Within PBE, Mn₄O₃S₃ (space group R32) (under biaxial strain of +3% in the (0001) plane, other dimensions fixed) is found to have a mean nearest-neighbor separation of 2.133 angstrom, a shortest Mn–neighbor distance in the first coordination shell of 2.026 angstrom and a longest Mn–X distance (X = first-shell neighbor) of 2.285 angstrom.
Within PBE, In₂GaAlN₄ (space group P3m1) (under biaxial strain of +1.5% in the (11-20) plane, other dimensions fixed) is found to have a mean nearest-neighbor separation of 2.011 angstrom, a shortest In–neighbor distance in the first coordination shell of 2.138 angstrom and a longest In–X distance (X = first-shell neighbor) of 2.237 angstrom.